Simulation summary

DFT-PBEsol gives the (02-21) facet of Li2Cu3Ga in R-3m, No. 166 a surface energy of 1.28 J m-2.
DFT (r2SCAN) predicts that the (310) surface of Dy2InGe2 in P4/mbm has a surface energy of 0.91 J m-2.